{"formula": "monoclinic HfO2", "sg": "P21/c", "case": "Cr on Hf's site, charge +1, spin 1/2, about C1 symmetry", "xc": "PBEsol on HSE06 geometries", "total chromium spin population [electrons]": 1.04, "total hafnium spin population [electrons]": 0.02, "total oxygen spin population [electrons]": -0.06}
{"formula": "alpha-quartz silicon(IV) oxide", "sg": "P3₂21", "case": "chromium-on-silicon substitution, +1 charge state, S = 1/2, symmetry close to C2", "xc": "HSE06", "total chromium spin population [electrons]": 0.95, "total oxygen spin population [electrons]": 0.04, "total silicon spin population [electrons]": 0.01}